First-principles data

formula; symmetry; theory; mean atomic volume [Å^3/atom]
orthorhombic ordered Hf0.5Zr1.5C; Imm2; r²SCAN; 17.2
IrV2O7; Pa-3; r2SCAN+rVV10; 15.6
SrMo6Se6; P-1; r2SCAN+rVV10; 22.5
orthorhombic BCo7Pt2; Cmcm; r²SCAN; 11.4